Formula, Symmetry, Case, Theory, Remark, Result
Sc3Ni2Ag3, P-62m, -, SevenNet-l3i5 (machine-learned potential), -, single-crystal elastic constant C44 18.65 GPa; νH 0.377; aggregate compressional wave velocity VP 4.459 km s⁻¹; isotropic aggregate VS 1.982 km s⁻¹; elastic-constant Debye temperature TD 255.6 K
MnOSeTl, P4/nmm, -, LDA, -, D(E) averaged from about 0.2 eV below to about 0.2 eV above EF 0.526 states/eV per atom; spin polarization near the Fermi level 61.88 %; largest local spin magnetic moment μ_spin 3.416 Bohr magnetons
Cl2IKLi2, I-42m, on the lattice of Li2TlICl2, LDA, -, me* 0.50 m₀
Ti4RuFe3, I4/mmm, -2.25% biaxial strain in the (001) plane, r2SCAN, -, lattice parameter a 4.115 angstrom; lattice constant c 24.11 angstrom; ρ 7.484 g cm⁻³; average nearest-neighbor distance 2.540 angstrom; shortest bond length from Fe to its first coordination sphere 2.529 angstrom; longest Fe bond length in the first coordination shell 2.568 angstrom
Ge7PbSeTe7, Cm, -, HSE06, -, computed Eg^dir 0.725 eV
Nb10Pb7, P-31m, -2.4% biaxial strain in the (0001) plane, r2SCAN, -, lattice parameter a 8.077 angstrom; lattice constant c 6.292 angstrom; ρ 11.12 g cm⁻³; average nearest-neighbor distance 2.835 angstrom; shortest bond length from Pb to its first coordination sphere 2.868 angstrom; longest Pb bond length in the first coordination shell 3.893 angstrom
NaNbO6PbSr, F-43m, -, PBEsol, -, ΔEf -2.10 eV atom⁻¹
SSeTl, P21/c, at 3 GPa, rev-vdW-DF2, -, lattice parameter a 5.051 angstrom; b-axis length 8.655 angstrom; lattice constant c 7.023 angstrom; ρ 6.982 g cm⁻³; average nearest-neighbor distance 2.507 angstrom; shortest bond length from S to its first coordination sphere 2.536 angstrom
CuGeRh2, Fm-3m, -, rSCAN, -, cell volume per atom 13.1 Å3/atom
Mo2Ta3W3, Immm, -, r2SCAN, -, lattice parameter a 3.206 angstrom; b-axis length 4.552 angstrom; lattice constant c 18.09 angstrom; ρ 16.18 g cm⁻³; average nearest-neighbor distance 2.735 angstrom; shortest bond length from Ta to its first coordination sphere 2.778 angstrom
Nb4P5, I4/m, +1% biaxial strain in the (001) plane, GAM, -, D(E) averaged from about 0.2 eV below to about 0.2 eV above EF 0.478 states/eV per atom
CClN, P4/nmm, -, rVV10, doubtful, hole effective mass (harmonic mean over directions) 3.853 m₀
L10 RhV, -, -, PET-OMat-S (machine-learned potential), -, ΔEf -0.36 eV atom⁻¹
Au4S4Zr, I-42m, -, OFR2, -, ΔEf -0.34 eV atom⁻¹
SrAgAs, P63/mmc, -, r2SCAN, doubtful: the gap is so narrow that the bands may be crossed or inverted, computed Eg^dir 0.102 eV
BaN2Zr, R-3m, -, BEEF-vdW, without LO-TO splitting, highest optical phonon frequency at Γ 549 cm⁻¹
BiSb3Te6, C2/c, -, r2SCAN, -, D(E) averaged from about 0.4 eV below to about 0.4 eV above EF 0.561 states/eV per atom
B4FePt3, Pmm2, -, TM, -, D(E) averaged from about 0.2 eV below to about 0.2 eV above EF 0.284 states/eV per atom; spin polarization near the Fermi level -6.44 %; largest local spin magnetic moment μ_spin 1.078 Bohr magnetons
BiP2Y3, P-3m1, -, r2SCAN, -, ΔEf -1.60 eV atom⁻¹
Al3Cu4, I4/mmm, -, PBEsol, -, cell volume per atom 12.7 Å3/atom
GeOSe, P31, -, PBEsol, -, single-crystal elastic constant C13 22.98 GPa; single-crystal elastic constant C33 73.11 GPa; single-crystal elastic constant C44 26.12 GPa; νH 0.257; aggregate compressional wave velocity VP 3.640 km s⁻¹; isotropic aggregate VS 2.081 km s⁻¹
ordered AlSe0.5S0.5, P2/m, -, AM05, -, cell volume per atom 25.1 Å3/atom
C20H18, C2, "+3.6% biaxial strain in the (001) plane, other dimensions held", B1WC, -, computed energy band gap 4.13 eV
Cl6CsMnY, P-31c, -, HSE06, -, cell volume per atom 34.6 Å3/atom
In2B4PSb5, P3m1, -, PBEsol, -, R(589 nm) 38.44 %; refractive index at a wavelength of 589 nm 2.600; extinction coefficient k at 589 nm 1.983; refractive index at a wavelength of 193 nm 1.076; extinction coefficient k at 193 nm 2.427
HgGa4As4S, R3m, +1.2% biaxial strain in the (10-10) plane, HSE06, -, lattice constant c 50.44 angstrom; ρ 5.666 g cm⁻³; average nearest-neighbor distance 2.444 angstrom; shortest bond length from Hg to its first coordination sphere 2.573 angstrom; longest Hg bond length in the first coordination shell 2.626 angstrom; perpendicular strain ε⊥ along the (10-10) normal -0.745 %
BeMgSe4Zn2, I-42m, -, rMS-RPBEl, -, me* 0.17 m₀
GeIn5S4, I4/m, -, SevenNet-l3i5 (machine-learned potential), -, bulk modulus B0 43 GPa
CoFeV10, I4/mmm, -, r2SCAN, doubtful, cell volume per atom 12.8 Å3/atom
CrV2CN2, Fmmm, +0.5% biaxial strain in the (001) plane, BEEF-vdW, -, D(E) averaged from about 0.4 eV below to about 0.4 eV above EF 0.715 states/eV per atom; largest local spin magnetic moment μ_spin 1.540 Bohr magnetons
PtCu6, R-3, on the lattice of NiCu6, r2SCAN, -, bulk modulus B0 251 GPa
TaMoN, P4/nmm, -2% uniaxial strain along [001], PBEsol, -, R(589 nm) 45.17 %; refractive index at a wavelength of 589 nm 3.637; extinction coefficient k at 589 nm 2.243; refractive index at a wavelength of 193 nm 1.478; extinction coefficient k at 193 nm 2.427